First-principles data

Task: estimate the AM05 result for ordered In$_{0.5}$Sc$_{0.5}$N (P-3m1) (ordered, space group P-3m1, 25% unlike pairs) (remark: doubtful: it includes the strain energy of another functional's geometry).
Answer: total energy with respect to the P-3m1 configuration with 50% unlike-atom pairs -10.16 meV per atom